Computed values

With optB88-vdW, we obtain for a 2D sheet of NbS4Sc (P2/m, #10) (number of layers: 2) a work function of 6.2 eV.